We ran rev-vdW-DF2 on a supported Au3 cluster on low-cristobalite SiO2(101) covered with OSiMe3 at 2.4 groups/nm² and OH at 2.4 groups/nm² (non-reacted adsorption configuration) (remark: the same calculation in r2SCAN+rVV10 missed its lab check; may include a change of the surface itself; an atom lies within the surface; the two forms lie at unlike depths, so it's no preference of shape; the flat form isn't level) and found that its energy difference between heaped or upright and flat-lying structures (former minus latter) is -0.18 eV.
We ran r2SCAN+rVV10 on Fe_2/β-Si3N4(10-10) with surface NH2 and NH densities of 4.5 and 4.5 nm⁻², respectively (non-reacted adsorption configuration) (remark: this method missed its lab check; may include a change of the surface itself; an atom lies within the surface; the flat form isn't level) and found that its energy difference between heaped or upright and flat-lying structures (former minus latter) is 0.04 eV.